With r2SCAN+rVV10, we obtain for a single Mo adatom on Sb-substituted Cu(111) (Sb in 1/4 of the top layer) (remark: functionals disagree on its spin; the added element's arrangement is assumed) a nearest-neighbor Cu distance at the saddle point of the minimum-barrier hop of 2.46 Å, a perpendicular height at the transition state for the most favourable hop, referenced to the clean surface's highest atom of 1.46 Å, an atoms-in-molecules (AIM) charge at the saddle point of the minimum-barrier hop of 0.48 e and a magnitude of the adatom's Hirshfeld spin moment at the transition state of the lowest-barrier hop of 3.80 μB.